First-principles data

Compound, Space group, Method, "Calculated smallest direct band-gap energy E_g,dir [eV]"
InNb3O9, No. 11, HSE06, 4.13